First-principles data

Within r²SCAN on r²SCAN+rVV10 geometries, a free-standing (101) slab of tetragonal (P42/nmc) ZrO₂ with 6 cation layers (indexed on a 3.6 × 3.6 × 5.2 Å cell, bare, doped with 2 Nd for Zr and 1 O vacancy per 45 Å² cell, dopants in the outermost cation layer) (remark: not checked against measurements) is found to have a solution energy (taking up hexagonal Nd2O3 and giving off monoclinic ZrO2) of -0.887 eV per Nd and a change on doping in the vacuum-level step (face near the dopants minus far face) of -0.25 eV.